Calculated properties

| Compound | Space group | System | Functional | Result |
|---|---|---|---|---|
| Al<sub>2</sub>GeS | I-42d, no. 122 | v<sub>S</sub><sup>0</sup> defect | r2SCAN+rVV10 | total magnetic moment difference (cell with one vacancy minus perfect cell) 0.00 μ_B |
| (10-12) ZrCu<sub>2</sub>P<sub>2</sub> surface | P-3m1, no. 164 | - | DFT (r2SCAN) | work function 4.39 eV |
| KTl4Se2I | I4/mcm | - | evGW0 from r2SCAN | minimum direct band gap (evGW0) 1.11 eV |
| GdTh<sub>5</sub> | Cmmm, no. 65 | - | DFT (r2SCAN) | largest local moment 7.41 μ_B; magnetization 0.00 T; absolute DOS spin polarization at E<sub>F</sub> 0.00 %; ferromagnetic stabilization energy relative to the lowest competing magnetic order -24 meV per magnetic atom |